Simulation summary

When diffusion of interstitial arsenic in HfSiO4 (I41/amd) (path: the lowest for long-range travel, charge +3) is calculated with PBEsol (remark: a rival form or path lies close; not checked against measurements), the migration volume (positive if pressure raises the barrier) is -1.6 Å³, the slope of the migration barrier with tensile biaxial strain in the (001) plane is 94 meV/%, the slope of the migration barrier with tensile strain under uniaxial stress along [100] (minimum over orientations) is 36 meV/% and the slope of the migration barrier with tensile strain under uniaxial stress along [100] (maximum over orientations) is 52 meV/%.